SrSn4 [C2/c], Pb-on-Sn substitution (11-fold site), 1 in 24; PET-OMat-S (machine-learned potential); substitutional energy 0.1 eV
V3Ru5 [Pbam], Hf-on-vanadium substitution (8-fold site), 1 in 12; MACE-MPA-0 (machine-learned potential); substitutional energy 0.1 eV
WSSe [P-6m2], N-on-S substitution, 1 in 8; rev-vdW-DF2; substitutional energy 1.6 eV
Pt3Al [P4/mbm], Au-on-Al substitution, 1 in 8; r2SCAN+SOC (remark: doubtful: it includes the strain energy of another functional's geometry); substitutional energy 3.6 eV
CuInBrI3 [P1], Al-on-In substitution, 1 in 5; PET-OMat-S (machine-learned potential); substitutional energy -0.8 eV
rhombohedral BaBiO3, Re-on-Bi substitution (site 1 of 2), 1 in 6; DFT (r2SCAN); substitutional energy -3.9 eV
BaMgAu2Ga [I-4m2], Cd-on-Au substitution, 1 in 10; hybrid DFT (HSE06) (remark: doubtful: it includes the strain energy of another functional's geometry); substitutional energy 0.9 eV
BaYAgS2Se [Cmcm], As-on-Se substitution, 1 in 6; PET-OMat-S (machine-learned potential); substitutional energy 1.8 eV
Ta2W2MoN5 [P-6m2], Zr-on-Ta substitution, 1 in 8; MS-PBEl (remark: doubtful: it includes the strain energy of another functional's geometry); substitutional energy -1.2 eV
Rh2Cu5 [P-1], Au-on-Cu substitution (next to 8 Cu and 4 Rh), 1 in 20; DFT (LDA) (remark: doubtful: it includes the strain energy of another functional's geometry); substitutional energy 0.2 eV
TaPtSe2Te2 [P-3m1], Bi-on-Se substitution, 1 in 8; DFT (LDA) (remark: doubtful: it includes the strain energy of another functional's geometry); substitutional energy 0.5 eV
Ga2AlN3 [P31m], Si-on-Ga substitution (site 1 of 2), 1 in 12; hybrid DFT (HSE06) (remark: doubtful: it includes the strain energy of another functional's geometry); substitutional energy 1.0 eV
LaAgO [P4/nmm], Mn-on-Ag substitution, 1 in 8; OFR2 (remark: doubtful: it includes the strain energy of another functional's geometry); substitutional energy 1.1 eV
Sr2Pt3NiAl4 [C222], K substituting for Sr, 1 in 6; DFT (r2SCAN); substitutional energy 1.8 eV
GeSb4STe6 [P-3m1], Pb substituting for Sb (next to 6 Te), 1 in 12; PET-OMat-S (machine-learned potential) (remark: doubtful: it includes the strain energy of another functional's geometry); substitutional energy -0.5 eV
LiCo6Ge6 [P-31m], Sb substituting for Ge (site 3 of 3), 1 in 18; hybrid DFT (HSE06); substitutional energy -0.3 eV
infinite-layer SrCuO2 [P4/mmm], Bi substituting for Cu, 1 in 8; PET-OMat-S (machine-learned potential); substitutional energy 0.2 eV
CuSbF6 [Fm-3m], Ge-on-Sb substitution, 1 in 4; DFT (PBEsol); substitutional energy -0.4 eV
MgHfPt2Bi2 [Fdd2], Zr-on-Hf substitution, 1 in 4; DFT (PBEsol); substitutional energy -0.2 eV
Pt3Ge2 [Cmcm], Sc-on-Pt substitution (10-fold site), 1 in 18; hybrid DFT (HSE06); substitutional energy -1.1 eV
Sc3Pd4Ag [R-3m], Cu substituting for Pd (next to 3 Ag, 6 Pd and 5 Sc), 1 in 16; PET-OMat-S (machine-learned potential); substitutional energy 1.1 eV
Hg2Zn3Se3Te2 [Cm], In-on-Zn substitution (site 1 of 3), 1 in 9; GAM (remark: doubtful: it includes the strain energy of another functional's geometry); substitutional energy 0.6 eV
IrAl3 [Pnma], Si-on-Al substitution (site 1 of 2), 1 in 24; hybrid DFT (HSE06) (remark: doubtful: it includes the strain energy of another functional's geometry); substitutional energy 0.7 eV
Nb2Pd9In [P4/mmm], Cd-on-Pd substitution (site 4 of 4), 1 in 18; PET-OMat-S (machine-learned potential); substitutional energy 1.2 eV
Sc3PtGa2Al3 [P-62m], Zr substituting for Sc, 1 in 9; MS1 (remark: doubtful: it includes the strain energy of another functional's geometry); substitutional energy 0.1 eV
La2AsSe [Pmmn], Ge-on-As substitution, 1 in 8; DFT (r2SCAN); substitutional energy 1.5 eV
Ca2Au3Zn4Sn [C222], Ni-on-Au substitution (8-fold site), 1 in 9; DFT (PBEsol); substitutional energy 0.6 eV
La3YO6 [R-3], N substituting for O (site 1 of 2), 1 in 24; DFT (r2SCAN); substitutional energy 5.6 eV
TiNiAl5 [R3m], Zr-on-Ti substitution, 1 in 4; hybrid DFT (HSE06) (remark: doubtful: it includes the strain energy of another functional's geometry); substitutional energy 0.3 eV
Ni3Pb2S2 [R-3m], Ga substituting for Ni, 1 in 12; r2SCAN+rVV10 (remark: doubtful); substitutional energy 1.2 eV
Mg3Cd2Zn3S8 [Pm], Sb-on-Mg substitution (site 3 of 3), 1 in 6; SOGGA (remark: doubtful: it includes the strain energy of another functional's geometry); substitutional energy 4.2 eV
In2GeSiO7 [Cm], Sc-on-In substitution, 1 in 6; SCAN+rVV10 (remark: doubtful: it includes the strain energy of another functional's geometry); substitutional energy -5.2 eV